First-principles data

Formula  Space group  Case  Functional  Calculated band gap [eV]
monoclinic Hf1 Se1 Te1  Cm, No. 8  freestanding sheet, 1 layer  PBE+D3(BJ)  0.00